r²SCAN molecular dynamics predicts that a recoiling Si atom in SiO2 (α-quartz structure, bonded to 4 O, 180-atom cell at 0 K, kicked about 3° off the line of one of its bonds, away from that neighbour, 66° from pointing at a bonded neighbour, 68° from the c axis, on a line that passes 1.4 Å from the Si atom 4.7 Å ahead, one trajectory after a recoil of 39.1 eV) has a kinetic energy of the primary knock-on atom at 414.77 fs of 0.22 eV.

RPBE//rev-vdW-DF2 gives atomic H adsorbed on Si-terminated C54-TiSi2(111) precovered with 7.3 Cl per nm² (slab cell with a surface area of 1.36 nm²) (remark: the same calculation in rev-vdW-DF2 missed its lab check on clean surfaces; the surface itself rearranges; the layer has a lower arrangement that the search missed; may include a further rebuilding of the surface) an energy of formation from H<sub>2</sub>(g) of -0.29 eV and a weakening of adsorption relative to the clean surface (positive if weaker) of -0.17 eV.

PBE0-D3(BJ) predicts that the gas-phase reaction Co(acac)3 + NH3 → Co(NH2)(acac)2 + Hacac (acac: acetylacetonato) has an absolute value of the TS imaginary frequency of 302 cm⁻¹, a breaking N-H bond length in the transition state of 1.652 Å, a breaking Co-O bond length in the transition state of 2.018 Å, a transition-state O-H bond length (bond being formed) of 1.045 Å and a transition-state Co-N bond length (bond being formed) of 1.870 Å.

r²SCAN+rVV10 predicts that the reaction Mo(PhEt)2 → C16H19Mo* + H* (by C-H scission, on the surface's metal atoms; Mo(PhEt)2 = bis(ethylbenzene)molybdenum) at a full inhibitor layer of bis(dimethylamino)dimethylsilane (bound by SiMe2(NMe2)2 → SiC4H12N* + C2H6N*; 1.1 per nm²) on bare TiN(100) (1.78 nm² cell) (remark: not checked against measurements) has an energy barrier with respect to the adsorbed state of 1.88 eV.

r2SCAN gives an O atom (bonded to 2 In, 1 Ga and 1 Zn at 1.90 to 2.22 Å) in amorphous InGaZnO4 of low density (4.75 g/cm³) (defect-free, quenched sample 5) (remark: such values missed their lab check; a learned potential made the glass) a ¹⁷O quadrupole coupling constant (C_Q) of -1.80 MHz and an asymmetry η<sub>Q</sub> of the quadrupole coupling tensor of 0.74.

ωB97X-D3(BJ) predicts that the transition state (TS) of WCl<sub>5</sub>(g) + Si(OH)(OSiH<sub>3</sub>)<sub>3</sub>(g) → W(OH)Cl<sub>4</sub>(g) + SiCl(OSiH<sub>3</sub>)<sub>3</sub>(g) (doublet path; second reactant: a molecular model of a lone silanol; surface modeled: silica) has a length of the forming Si–Cl bond of 2.34 Å and a Si–Cl Mayer bond order (forming bond) of 0.60.

RPBE//rev-vdW-DF2 gives the reaction Mo(C6H6)2* → Mo(cyclo[CCHCHCHCHCH])(C6H6)* + H* on Mo(110) precovered with 11.4 H per nm² (slab cell with a surface area of 1.75 nm²) (remark: the barrier may be too high, as the path starts above the reactants' lowest state; any barrier to entering the layer is left out) an apparent activation energy relative to the gas-phase reactant of 0.81 eV.

optB88-vdW//rev-vdW-DF2 predicts that the reaction COH* → OH* + C* on Ru(0001) precovered with 9.8 O per nm² (1.02 nm² cell) (remark: not checked against measurements) has a ΔE of reaction with adsorbates at infinite separation of 1.12 eV.

r2SCAN predicts that rs-GaN with 12.5 cation% Mg and 12.5 cation% Si (fully relaxed, single Ga<sub>36</sub>Mg<sub>6</sub>Si<sub>6</sub>N<sub>48</sub> SQS) (remark: not checked against measurements) has an a-axis lattice parameter of 4.197 Å.

r2SCAN gives interstitial N in β-Ga2O3 in C2/m (remark: the spin is unsure; a lower state may be missing) an unpaired electron count at charge +3 of 0.0, an unpaired electron count at charge +2 of 1, an unpaired electron count at charge +1 of 2, an unpaired electron count at charge 0 of 1, an unpaired electron count at charge -1 of 0.0 and an on-site magnetic moment of N in the +2 charge state, integrated over the PAW sphere of 0.42 μ_B.

transition-state theory on HSE06-D3(BJ)//r²SCAN+rVV10 predicts that methoxo(methyl)bis(methylcyclopentadienyl)hafnium adsorbed on a full inhibitor layer of butanethiol (bound by BuSH + OH* → C4H9S* + H2O; 3.3 per nm²) on amorphous HfO2 with 6.7 OH per nm² (1.19 nm² cell, gas at 10 Pa) (remark: not checked against measurements; one patch of a glass that a learned potential made; with estimated vibrations) has a log10(equilibrium coverage) of the molecularly adsorbed species at 250 °C, as a fraction of sites and with reactions neglected of -5.3.

LAK + Boltzmann transport with a constant relaxation time predicts that Y<sub>3</sub>Ge<sub>4</sub> in Cmcm (r2SCAN-relaxed structure, a < b < c) (remark: the same calculation in r2SCAN missed its lab check on Hall coefficients for a constant mean free path) has an ordinary R<sub>H</sub> (B ∥ a, B → 0, 295 K) of 6.70 ×10⁻¹⁰ m³/C, an ordinary Hall coefficient for B ∥ b and ω<sub>cτ</sub> ≪ 1 at 295 K (R<sub>H</sub> < 0 for electrons) of 11.7 ×10⁻¹⁰ m³/C, an ordinary Hall coefficient R<sub>0</sub> in the low-field limit (T = 295 K, H ∥ c, negative for electrons) of 10.4 ×10⁻¹⁰ m³/C and a directionally averaged low-field Hall coefficient R<sub>0</sub> at T = 295 K of 9.57 ×10⁻¹⁰ m³/C.

r²SCAN-D4//ωB97X-D3(BJ) predicts that the gas-phase dissociative electron attachment e⁻ + B(vinyl)2 → B(vinyl) + C2H3⁻ (remark: not checked against measurements) has a minimum energy thermochemically required for the reaction at 0 K of 4.03 eV.

ωB97X-D3(BJ) predicts that the reactant complex of the gas-phase oxidative addition MoCp2 + SiH2Cl2 → MoH(SiHCl2)Cp2 (triplet) has a length of the Si–H bond that is cleaved in the reaction of 1.47 Å, a Mayer bond index of the Si-H bond that the reaction cleaves of 0.94, a distance between the Mo and Si atoms that become bonded in the reaction of 4.39 Å, a MBO(Mo–Si) for the bond formed during the reaction of 0.00, a distance between the Mo and H atoms that become bonded in the reaction of 3.38 Å and a MBO(Mo–H) for the bond formed during the reaction of 0.00.

HSE06-D3(BJ)//r²SCAN+rVV10 gives PH3 adsorbed on 2×1-reconstructed Si(100) with both atoms of each dimer terminated by one H apiece (in-plane cell area 1.18 nm²) (remark: not checked against measurements) an adsorption energy for molecular (undissociated) adsorption, negative if favourable of -0.31 eV.

harmonic transition-state theory on RPBE//rev-vdW-DF2 predicts that the dissociation of adsorbed CF<sub>3</sub> into adsorbed CF<sub>2</sub> and F on Ir(211) has a log10 k<sub>fwd</sub> (s⁻¹) at 200 °C of 11.9, a log10 k<sub>fwd</sub> (s⁻¹) at 300 °C of 12.0, a log10 k<sub>fwd</sub> (s⁻¹) at 400 °C of 12.1 and a base-10 logarithm of the per-site reverse rate constant in s⁻¹ at 300 °C and unit coverages of 5.7.

PBE0-D3(BJ)//ωB97X-D3(BJ) predicts that the gas-phase ion-pair formation e⁻ + RhF3 → RhF2⁺ + F⁻ + e⁻ (remark: not checked against measurements) has a minimum energy thermochemically required for the reaction at 0 K of 9.99 eV.

RPBE at r²SCAN's lattice gives a hydrogen interstitial defect next to an yttrium-for-zirconium substitution in monoclinic zirconia (charge 0, C1 symmetry, local vibrational mode: the 2nd highest of 2, a bend or wag of H across its bond to O) a harmonic wavenumber of 846 cm⁻¹.

rev-vdW-DF2 on r²SCAN+rVV10 geometries gives one Mn atom on free-standing monolayer 1H-WSe2 with one Se vacancy in the upper face (remark: not checked against measurements; assumes that the spin changes freely) a penetration barrier from above, relative to the landing site of 2.79 eV and an energy barrier for penetration through the sheet from below, measured from the landing site of 0.19 eV.

HSE06 ΔSCF on r²SCAN geometries gives a nitrogen-for-oxygen substitution next to a nitrogen-for-oxygen substitution in zircon-type hafnium silicate (charge 0, atom: N with 1 N at 1.53 Å, 1 Si at 1.73 Å and 2 Hf at 2.23 to 2.24 Å, part of the defect) (remark: such values missed their lab check) a ΔE<sub>B</sub>(N 1s) relative to N_O (q = -1) of 2.93 eV.

LAK on r²SCAN geometries predicts that the 12 In atoms in amorphous indium gallium zinc oxide with an atomic ratio of In:Ga:Zn = 1:1:4 (defect-free, melt-quenched sample 2) (remark: such values missed their lab check, which had only other elements; a learned potential made the glass) has a mean absolute C_Q(¹¹⁵In) (all sites) of 187 MHz, a mean absolute ¹¹⁵In quadrupolar coupling constant C_Q over the 5 sites coordinated by 5 O atoms of 208 MHz and a mean absolute ¹¹⁵In quadrupolar coupling constant C_Q over the 7 sites coordinated by 6 O atoms of 171 MHz.

HSE06 (partly with r²SCAN force constants) + T-matrix and Boltzmann transport predicts that H on N's site in wurtzite AlN in P63mc (charge -1, 1 unpaired electron, H relaxed off the site, like an interstitial beside a vacancy, no free-carrier scattering, 1e20 defects/cm³, averaged over directions) (remark: the same calculation in r2SCAN missed its lab check on dopants that give free carriers; leaves out scattering by the defect's spin or reorientation; the change in the bonds probably reaches beyond the atoms calculated; from a small supercell, whose images affect the defect strongly; rough, as a distortion around the defect is nearly unstable) has a lattice thermal conductivity at 300 K with defect scattering from the mass difference only of 321 W/(m·K).

ωB97M-V/C-PCM//B3LYP-D4 gives the aqueous reaction HF + B(OH)2(OB(OH)2) → BF(OH)2 + B(OH)3 (undissociated molecules at 1 mol/L in pure water, no explicit solvent) (remark: ωB97M-V favors borates' fluorination far too much, to judge by measurements) a Δ<sub>r</sub>G(25 °C) of -27.8 kJ/mol.

ωB97M-V/C-PCM//B3LYP-D4 predicts that Ge-O cleavage by aqueous HO<sub>2</sub>⁻ (O-O bond preserved) in a Ge(OH)<sub>3</sub>-OGe(OH)<sub>3</sub> cluster representing GeO<sub>2</sub> (1 M etchant, 3 more waters treated explicitly, associative channel) (remark: this method missed its lab check) has a Gibbs free energy of activation ΔG‡ at 25 °C for the greatest climb from the reactants or any previously reached minimum of 48.3 kJ/mol and a log10 of the reaction rate per bond in 1/s from the Eyring equation at 25 °C with 1 M etchant of 4.3.

PBEsol on r²SCAN geometries predicts that the model's 3 Hf atoms bonded to four O and one Ti in the monoclinic HfO2(001) in a stack of monoclinic HfO<sub>2</sub>(001) sandwiched between TiN(111) electrodes (remark: atoms' shifts narrowly missed their lab check; one small model of the interface; the shift's zero is unsure by a few tenths of an eV; the frozen core made Hf's shifts 21% too large in test molecules) has a mean Hf 4f core-electron binding energy (CEBE) shift in the initial-state picture, relative to the mean CEBE 3–5.5 Å from the metal in monoclinic HfO<sub>2</sub>(001) of -0.58 eV, a minimum Hf 4f initial-state CLS relative to the average binding energy 3 to 5.5 Å from the metal in m-HfO<sub>2</sub>(001) of -0.90 eV and a highest initial-state ΔE<sub>B</sub>(Hf 4f) relative to the mean E<sub>B</sub> between 3 and 5.5 Å from the metal in monoclinic HfO<sub>2</sub>(001) of -0.43 eV.

LAK + Boltzmann transport with a constant mean free path gives CsRu<sub>2</sub>As<sub>2</sub> in I4/mmm (DFT-r2SCAN optimised crystal structure) (remark: the same calculation in r2SCAN missed its lab check; so anisotropic that a polycrystal's value can lie far from the mean) a 1/(e·abs(mean R<sub>H</sub>)) at 295 K of 1.28 ×10²² cm⁻³ and a Hall mobility at 295 K normalized to a 1 nm mean free path of 2.17 cm² V⁻¹ s⁻¹.

ωB97M-V//ωB97X-D3(BJ) predicts that the electron-induced dipolar dissociation of gaseous ZnCl(NH<sub>2</sub>) into ZnCl⁺ and NH<sub>2</sub>⁻ (remark: not checked against measurements) has a minimum energy thermochemically required for the reaction at 0 K of 11.71 eV.

RPBE on r²SCAN+rVV10 geometries gives ferroelectric t-KNbO<sub>3</sub>(001) (P4mm) between (001)-oriented aluminum plates with no voltage across them (17 cation planes thick, ending in NbO2, fcc Al strained to fit the film, abrupt single-domain model) (remark: not checked against measurements; sensitive to the k-mesh; carriers spilled into the film in r2SCAN+rVV10, so barriers and fields reflect a pinned band edge, not the interface) an out-of-plane internal field E<sub>int</sub> in the film (positive if parallel to the polarization) of 0.1 MV/cm.

r²SCAN+rVV10 predicts that the reaction Si-CH3 + H2O → Si-OH + CH4 of one molecule with one Si-CH3 bond in organosilicate glass (SiCOH) with one methyl group to each Si (modelled as Si22C22O33H66) (at one 1.84 Å bond picked for a low transition state, with the attacked Si bonded to 3 O and 1 C, and the leaving C to 3 H and 1 Si at angles of 111°, 111° and 112° to the bond) (remark: this method missed its lab check on reaction energies; the glass is a bond-switching model) has a net reaction energy (zero at infinitely separated molecule and glass, byproduct evolved as free gas, exothermic negative) of -1.28 eV.

r²SCAN on r²SCAN+rVV10 geometries predicts that a surface Pt atom (bonded to 9 Pt, and to Ru of the adsorbate; 0.1 Å above the adsorbate-free surface's top heavy atom; one of 2 alike) beside the adsorbed product of the step RuCp2 → Ru(C5H5)* + C5H5* on bare (111)-oriented platinum surface (adsorbate coverage of 0.94 per nm²) (remark: the program warned about the relaxation's electronic state; the product may have lower forms) has a Bader effective charge of platinum in the ground state of -0.12 e, a Bader charge of Pt with the core hole (hole charge included) of -0.05 e and a difference between the highest and lowest initial-state Pt 4f7/2 shifts of like atoms of 0.09 eV.

RPBE//r²SCAN+rVV10 gives the etch step *TiF2 + HCl(g) → *TiF2-Cl + H (on 1 F) (HCl splitting its H-Cl bond) on fluorinated anatase TiO2(101), with 5.2 terminal F and 5.2 bridging F per nm² (A<sub>cell</sub> = 1.16 nm²) (remark: not checked against measurements) a reaction barrier measured from the adsorbed initial state of 1.38 eV, a transition-state energy minus the sum of the isolated reactant energies of 1.45 eV and an overall energy barrier (largest rise from any state to a later one) of 1.45 eV.

scalar-relativistic r²SCAN gives the Ne–Hf pair (neutral atoms, isolated) (lowest-energy state found, separate α and β spatial orbitals) a net unpaired electron count at an internuclear distance of 0.25 Å of 0.00, a net unpaired electron count at an internuclear distance of 0.3 Å of 0.00, a net unpaired electron count at an internuclear distance of 0.35 Å of 0.00, a net unpaired electron count at an internuclear distance of 0.4 Å of 0.00, a net unpaired electron count at an internuclear distance of 0.45 Å of 0.00 and a net unpaired electron count at an internuclear distance of 0.5 Å of 0.00.